First-principles data

dissociative electron capture by gaseous SnHF to give SnH⁻ and atomic fluorine was studied in PBE0-D3(BJ)//ωB97X-D3(BJ) (remark: not checked against measurements), where its thermochemical threshold energy at 0 K equals 3.59 eV.
Within PBE0-D3(BJ)//ωB97X-D3(BJ), the gas-phase dissociative electron attachment e⁻ + Al(tBu)2 → Al(tBu) + tBu⁻ (remark: not checked against measurements) is found to have a thermochemical threshold energy at 0 K of 1.58 eV.
the NH2⁺ + La + 2e⁻ fragmentation channel of gas-phase La(NH2) under electron ionization was studied in r²SCAN-D4//ωB97X-D3(BJ) (remark: not checked against measurements; an atom's spin-orbit lowering may be too small), where its thermochemical threshold energy at 0 K equals 14.91 eV.
Within PBE0-D3(BJ)//ωB97X-D3(BJ), the gas-phase dissociative ionization e⁻ + SiH2Me2 → SiHMe2 + H⁺ + 2 e⁻ (remark: not checked against measurements) is found to have a thermochemical threshold energy at 0 K of 17.40 eV.
Within PBE0-D3(BJ)//ωB97X-D3(BJ), the gas-phase dipolar dissociation e⁻ + GeH2(PH3) → GeH2⁻ + PH3⁺ + e⁻ (remark: not checked against measurements) is found to have a thermochemical threshold energy at 0 K of 9.55 eV.
dissociative electron attachment to gas-phase ZrCl(OH)2 producing ZrCl(OH)⁻ and OH was studied in CCSD(T)//ωB97X-D3(BJ) (remark: not checked against measurements), where its thermochemical threshold energy at 0 K equals 4.62 eV.
Within B2GP-PLYP-D3(BJ)//ωB97X-D3(BJ), the gas-phase dissociative electron attachment e⁻ + SiH2F2 → SiHF2 + H⁻ (remark: not checked against measurements) is found to have a thermochemical threshold energy at 0 K of 3.49 eV.
the gas-phase dissociative electron attachment e⁻ + GaCpMe2 → GaMe2 + Cp⁻ was studied in r²SCAN-D4//ωB97X-D3(BJ) (remark: not checked against measurements), where its thermochemical threshold energy at 0 K equals 1.14 eV.
Within ωB97M-V//ωB97X-D3(BJ), the gas-phase dissociative electron attachment e⁻ + HOF → OF⁻ + H (remark: not checked against measurements) is found to have a thermochemical threshold energy at 0 K of 1.95 eV.
the ionizing electron–FeF2(CO)2 collision in the gas phase that yields the FeF2(CO) cation, a neutral CO fragment and 2 free electrons was studied in B2GP-PLYP-D3(BJ)//ωB97X-D3(BJ) (remark: not checked against measurements), where its thermochemical threshold energy at 0 K equals 10.37 eV.
the gas-phase dissociative electron attachment e⁻ + HfCl3(NMe2) → HfCl2(NMe2)⁻ + Cl was studied in ωB97M-V//ωB97X-D3(BJ) (remark: not checked against measurements), where its thermochemical threshold energy at 0 K equals 4.47 eV.
the gas-phase dissociative electron attachment e⁻ + MoCl5(NHMe) → MoCl4(NHMe) + Cl⁻ was studied in ωB97M-V//ωB97X-D3(BJ) (remark: not checked against measurements; far from the other functionals), where its thermochemical threshold energy at 0 K equals -2.59 eV.